DFT results

Task: estimate the HSE06 hybrid DFT result for Zn4S3Se (Amm2).
Answer: computed E_gap 0.8 eV

Task: estimate the AM05 result for VTi2ZrC4 (C2/m) ((001)-plane biaxial strain: -2.4%) (remark: doubtful: the average over energy may be far from the value at the Fermi level itself, and can even change the other way).
Answer: density of electronic states g(E) within roughly 0.2 eV on either side of the Fermi level 0.291 states/eV per atom

Q: What does r2SCAN meta-GGA give for CrMnPt6 (P4/mmm) (+1% biaxial strain in the (110) plane)?
A: The density of electronic states g(E) within roughly 0.2 eV on either side of the Fermi level is 1.101 states/eV per atom, the electron spin polarization in an energy window around EF is 41.65 %, the maximum local spin moment is 4.093 μB and the direction-averaged in-plane stress σip (positive for tension) is 3.654 GPa.

Q: What does SevenNet-l3i5+D3(BJ) (machine-learned potential) give for ZnHgMgTe3 (Imm2)?
A: The lowest Γ-point phonon frequency excluding acoustic modes (imaginary reported as negative) is 23.09 1/cm.

Q: What does PBEsol+DMFT give for MnPdP (P4/nmm)?
A: The largest long-lived d-shell local moment in the paramagnetic state is 2.775 μB and the instantaneous d-shell moment (maximum over sites) is 3.113 μB.

Q: What does PET-OMat-S (machine-learned potential) give for CoTi5 (Cmmm)?
A: The enthalpy of formation is -0.1 eV/atom.

Task: estimate the N12-SX result for AlIn2P2As (Cm).
Answer: computed E_gap 1.9 eV

Q: What does MS1 give for V3PdCu (I4mm)?
A: The computed E_gap is 0.0 eV.

Q: What does DFT (PBEsol) give for CoRuMo (Amm2) ((001)-plane biaxial strain: +1%)?
A: The average volume per atom is 13 Å³/atom.

Task: estimate the HSE06 hybrid DFT result for AgBiTe2 (P4/mmm) (remark: doubtful: it includes the strain energy of another functional's geometry).
Answer: enthalpy of formation -0.1 eV/atom

Task: estimate the HSE06 hybrid DFT result for WRe4Al (F-43m).
Answer: enthalpy of formation 0.3 eV/atom

Q: What does HSE06+D3 give for GaIn2TeSe2 (Cm) (uniaxial [100] strain of -1%)?
A: The computed E_gap is 1.3 eV.

Task: estimate the HSE06 hybrid DFT result for SnCa4GeSe6 (C2/m) (remark: doubtful).
Answer: effective mass of electrons 0.16 m_0

Task: estimate the TPSS result for Bi12HfO20 (I23).
Answer: mh* (harmonic average over directions) 0.916 m_0

Task: estimate the WC result for Ga2ZnGeO6 (P4/mmm).
Answer: computed E_gap 0.0 eV

Q: What does DFT (PBEsol) give for ordered InP0.4Sb0.6 (Immm)?
A: The density of electronic states g(E) within roughly 0.2 eV on either side of the Fermi level is 0.514 states/eV per atom.